We ran PET-OMat-S (machine-learned potential) on Ni2Ca3Sr5S12 (R32) and found that its polycrystalline shear wave velocity is 2.364 km/s and its θD from elastic constants is 275.3 K.